DFT results

## TiO2 with a rutile-type crystal structure, (100) film clamped to the lattice of IrO2, space group Pnn2, the ideal rutile cell's axes
LDA results
remark: not checked against measurements; undoped rutile TiO2 comes out much too soft
mean polar displacement of Ti along a: 0.000 Å
mean polar displacement of Ti along b: 0.000 Å
mean polar displacement of Ti along c: 0.210 Å

## amorphous In-Ga mixed oxide with a molar In-to-Ga ratio of 1:1, O atom (bonded to 2 In and 2 Ga; 3.01 Å from the defect) at an O vacancy holding two H (charge 0; as two H on metals; the missing O was bonded to 1 In and 2 Ga; nearest metals Ga at 1.9 Å, Ga at 2.0 Å, In at 2.2 Å, In at 3.2 Å and Ga at 3.2 Å)
r2SCAN results
remark: such values missed their lab check; a learned potential made the glass
quadrupole coupling C_Q of ¹⁷O: 3.23 MHz
field-gradient asymmetry η: 0.08

## formation of [Cu(HO2)2(H2O)3] from [Cu(HO2)(H2O)4]⁺ and HO2⁻ in aqueous solution with loss of H2O, ligand, in any protonation state: peroxide
ωB97M-V/SMD//B3LYP-D4 with no outer waters results
remark: this method missed its lab check; the method's mean absolute error on like measurements is 8.1 log units
log10 of the binding constant at 25 °C: 11.5
standard Gibbs energy of reaction at 25 °C: -65.6 kJ/mol

## W on the Ni site at the (110) twin boundary in MnP-type NiSi, substituting on the most compressed Ni site, one solute atom per 0.68 nm²
r2SCAN results
remark: not checked against measurements
segregation energy from a substitutional site in bulk NiSi (negative if bound): -0.12 eV

## the gas-phase dissociative electron attachment e⁻ + CH2I2 → CH2I + I⁻
B2GP-PLYP-D3(BJ)//ωB97X-D3(BJ) results
remark: not checked against measurements
thermochemical threshold energy at 0 K: -0.79 eV

## B at the (20-21)[1-210] symmetric tilt grain boundary of hcp Ru, substituting for Ru 1.2 Å from the boundary plane, one solute atom per 0.72 nm²
r2SCAN results
remark: this method missed its lab check
segregation energy from an interstitial site in bulk Ru (negative if bound): -0.64 eV

## gas-phase ion-pair formation e⁻ + Si(NHtBu)2 → Si(NHtBu)⁻ + NHtBu⁺ (rearranged) + e⁻
B2GP-PLYP-D3(BJ)//ωB97X-D3(BJ) results
remark: not checked against measurements; a ground state's spin is unsure
thermochemical threshold energy at 0 K: 8.87 eV

## single F-for-O substitution in an amorphous InGaZnO4 model obtained by cooling at 3 K ps⁻¹, at an O site originally bonded to Ga at 1.87 Å, Zn at 2.06 Å, In at 2.12 Å
HSE06 results
remark: a learned potential made the glass; not checked against measurements; one site in one model; includes a lasting rearrangement of the glass
transition level below conduction band (+1/-1): -0.78 eV